Simulation summary

Within rev-vdW-DF2, monolayer PtSSe on monolayer SnS2, Se-Pt-S from the bottom, in AbC AbC stacking (sites labeled bottom to top, uppercase for anions and lowercase for cations, strained to the same lattice parameter) (remark: not checked against measurements; sensitive to the choice of valence shells) is found to have an interlayer spacing between the facing atomic planes of 2.892 Å.

AbA BcB-stacked Janus bilayer WSSe (Se-W-S/S-W-Se) (1 GPa out-of-plane compression, bottom-to-top site notation, anions capitalized) was studied in r2SCAN+rVV10 (remark: not checked against measurements), where its interlayer spacing between the facing atomic planes equals 2.978 Å, its electrostatic potential step (vacuum above minus below) equals -80.5 mV, its interlayer shear mode of rigid layers equals 18.3 cm-1, its interlayer breathing mode of rigid layers equals 32.5 cm-1, its splitting of the top two valence bands at K equals 86 meV and its mean electrostatic potential at the upper layer's atoms minus the lower's equals -79.7 mV.

Within rev-vdW-DF2, an AbbA BcA SnSSe/GaSe bilayer, SnSSe on top with its Se plane facing GaSe, then Sn, then S (sites labeled bottom to top, uppercase for anions and lowercase for cations, strained to the same lattice parameter) (remark: not checked against measurements; sensitive to the choice of valence shells) is found to have an interlayer spacing between the facing atomic planes of 3.156 Å.

an antiparallel bilayer of Sb2Te3 in AbCaB CbAcB stacking (stacking listed bottom to top, anions in uppercase) was studied in rev-vdW-DF2 (remark: not checked against measurements; sensitive to the choice of valence shells), where its interlayer spacing between the facing atomic planes equals 2.900 Å.

Within rev-vdW-DF2, a bilayer of α-In2Se3-type In2S3 (fourfold side up) on α-In2Se3-type In2S3 (fourfold side down) in AbBcA BaCcB stacking (under a vertical pressure of 2 GPa, sites lettered from the bottom, anions in capitals) (remark: not checked against measurements; a layer's own planes slip at some shifts, so it may keep its form only by symmetry) is found to have an interlayer spacing between the facing atomic planes of 2.622 Å, an electrostatic potential step (vacuum above minus below) of 20.3 mV, an interlayer shear mode of rigid layers of 21.7 cm-1, an interlayer breathing mode of rigid layers of 37.0 cm-1 and a mean electrostatic potential at the upper layer's atoms minus the lower's of 19.7 mV.

a bilayer of GaSe-type Ga2SSe (S-Ga-Ga-Se from the bottom) on GaSe in AbbA BccB stacking (sites labeled bottom to top, uppercase for anions and lowercase for cations, strained to the same lattice parameter) was studied in rev-vdW-DF2 (remark: not checked against measurements; sensitive to the choice of valence shells), where its interlayer spacing between the facing atomic planes equals 3.151 Å.

a bilayer of GaSe-type Ga2SeTe (Se-Ga-Ga-Te from the bottom) on SnSe2 in AbC AccA stacking (sites labeled bottom to top, uppercase for anions and lowercase for cations, strained to the same lattice parameter) was studied in optB86b-vdW (remark: not checked against measurements; rough, as the gap is nearly or fully closed; sensitive to the choice of valence shells), where its interlayer spacing between the facing atomic planes equals 3.090 Å.

Within LDA, an antiparallel bilayer of CdCl2 on HfSe2 in AbC AcB stacking (sites lettered from the bottom, anions in capitals, strained to a common lattice) (remark: not checked against measurements) is found to have an interlayer spacing between the facing atomic planes of 2.923 Å, an electrostatic potential step (vacuum above minus below) of 89.5 mV, an interlayer shear mode of rigid layers of 15.6 cm-1 and an interlayer breathing mode of rigid layers of 31.0 cm-1.

Within r2SCAN+rVV10, a SnS2-supported HfSSe layer (S-Hf-Se upward) in AbC AcB registry (sites labeled bottom to top, uppercase for anions and lowercase for cations, strained to the same lattice parameter) (remark: not checked against measurements) is found to have an interlayer spacing between the facing atomic planes of 3.116 Å, an electrostatic potential step (vacuum above minus below) of -4.1 mV, an interlayer shear mode of rigid layers of 13.5 cm-1, an interlayer breathing mode of rigid layers of 30.0 cm-1 and an electron transfer from the lower layer to the upper of -1.43 ×10¹² cm⁻².

a parallel bilayer of MoSi2N4 in AbBcBbA BcCaCcB stacking (at +2% biaxial strain, sites lettered from the bottom, anions in capitals) was studied in optB86b-vdW (remark: not checked against measurements), where its interlayer spacing between the facing atomic planes equals 2.976 Å, its electrostatic potential step (vacuum above minus below) equals 172.9 mV, its interlayer shear mode of rigid layers equals 19.0 cm-1, its interlayer breathing mode of rigid layers equals 33.2 cm-1 and its mean electrostatic potential at the upper layer's atoms minus the lower's equals 169.0 mV.

Within LDA, a bilayer of BiTeI (Te-Bi-I from the bottom) on BiTeI (I-Bi-Te from the bottom) in AcB CaB stacking (stacking listed bottom to top, anions in uppercase) (remark: not checked against measurements) is found to have an interlayer spacing between the facing atomic planes of 2.869 Å, an electrostatic potential step (vacuum above minus below) of -62.2 mV, an interlayer shear mode of rigid layers of 16.2 cm-1, an interlayer breathing mode of rigid layers of 26.3 cm-1 and a mean electrostatic potential at the upper layer's atoms minus the lower's of -57.4 mV.

a bilayer of GaSe-type Ga2SeTe (Se-Ga-Ga-Te from the bottom) in AbbA BaaB stacking (stacking listed bottom to top, anions in uppercase) was studied in rev-vdW-DF2 (remark: not checked against measurements; sensitive to the choice of valence shells), where its interlayer spacing between the facing atomic planes equals 3.354 Å.

Within optB86b-vdW, a bilayer of GaSe-type GaInS2 (S-Ga-In-S from the bottom) on HfSe2 in AbC AbbA stacking (sites lettered from the bottom, anions in capitals, strained to a common lattice) (remark: not checked against measurements; sensitive to the choice of valence shells) is found to have an interlayer spacing between the facing atomic planes of 3.008 Å.

Within LDA, a stack of two α-In2Se3-type In2Te3 quintuple layers in the AbBcA BaCcB configuration with their tetrahedrally coordinated sides at the outer surfaces (stacking listed bottom to top, anions in uppercase) (remark: not checked against measurements; a layer's own planes slip at some shifts, so it may keep its form only by symmetry) is found to have an interlayer spacing between the facing atomic planes of 2.834 Å, an electrostatic potential step (vacuum above minus below) of 79.6 mV, an interlayer shear mode of rigid layers of 13.8 cm-1, an interlayer breathing mode of rigid layers of 22.4 cm-1 and a mean electrostatic potential at the upper layer's atoms minus the lower's of 82.3 mV.

Within r2SCAN+rVV10, a parallel GeI2 homobilayer with the stacking sequence AbC BcA (stacking listed bottom to top, anions in uppercase) is found to have an interlayer spacing between the facing atomic planes of 3.483 Å, an interlayer shear mode of rigid layers of 11.1 cm-1 and an interlayer breathing mode of rigid layers of 24.1 cm-1.

monolayer SnSSe on monolayer SnSe2, S-Sn-Se from the bottom, in AbC AbC stacking (sites labeled bottom to top, uppercase for anions and lowercase for cations, strained to the same lattice parameter) was studied in rev-vdW-DF2 (remark: not checked against measurements; sensitive to the choice of valence shells), where its interlayer spacing between the facing atomic planes equals 2.844 Å.

Within rev-vdW-DF2, a PtSe2-supported PtSSe layer (S-Pt-Se upward) in AbC AcB registry (sites labeled bottom to top, uppercase for anions and lowercase for cations, strained to the same lattice parameter) (remark: not checked against measurements; sensitive to the choice of valence shells) is found to have an interlayer spacing between the facing atomic planes of 2.767 Å.